compound & space group & functional & Ba 5p PDOS per atom integrated over occupied states & E$_{F}$-referenced center of mass of the occupied Ba 5p partial DOS [eV] & Zn 3d PDOS per atom integrated over occupied states & E$_{F}$-referenced center of mass of the occupied Zn 3d partial DOS [eV] & In 5s PDOS per atom integrated over occupied states & E$_{F}$-referenced center of mass of the occupied In 5s partial DOS [eV] \\
\hline
Ba3Zn4In2 & C2/m & r²SCAN & 6.0 & -13.95 & 10 & -7.22 & 1.7 & -5.19 \\